With r2SCAN meta-GGA, we obtain for Fe3Ga4 (C2/m, No. 12) a distance between the nearest iron and gallium atoms of 2.44 Å and a Fe–Fe nearest-neighbor distance of 2.55 Å.